HSE06 hybrid DFT run on cubic Na2LiTlCl6 (space group Fm-3m) finished: theoretical smallest valence-to-conduction band gap at the same k-point = 2.984 eV
DFT (PBEsol) run on tetragonal TiMo2 (space group P4/nmm) finished: lowest Γ-point phonon frequency excluding acoustic modes (imaginary reported as negative) = 92.18 1/cm, basal-plane resistivity due to electron-phonon scattering at room temperature = 27.15 μΩ-cm, c-axis electron-phonon resistivity at room temperature = 51.32 μΩ-cm, λ_ep = 0.977, mean free path of electrons at room temperature = 3.432 nm